DFT results

With r2SCAN meta-GGA, we obtain for interstitial Re in CoSi2 (Fm-3m) a net Bader charge of rhenium of -0.68 e, a Re site moment, m(Re) of 0 μB, a trace of the relaxation volume tensor of 11.5 Å3, a nearest Re–Si separation of 2.46 Å and a nearest Re–Co separation of 2.65 Å.
Calculations on Re_Al in Al₃Sc (scandium trialuminide) (Pm-3m) with r2SCAN meta-GGA yield a net Bader charge of rhenium of -3.45 e, a Re site moment, m(Re) of 0 μB, a nearest Re–Al separation of 2.77 Å and a nearest Re–Sc separation of 2.91 Å.